Computed values

DFT (r2SCAN) run on LaCrGe3 (P63/mmc), interstitial H finished: H–host binding energy for a single guest atom = -0.89 eV, effective volume of one added hydrogen atom = 4.3 Å^3, change in total magnetic moment of the cell on adding one H atom = 0.34 μ_B
DFT (r2SCAN) run on C14 SrMg2 (P63/mmc), interstitial H finished: H–host binding energy for a single guest atom = 0.31 eV, effective volume of one added hydrogen atom = 0.6 Å^3, change in total magnetic moment of the cell on adding one H atom = 0.00 μ_B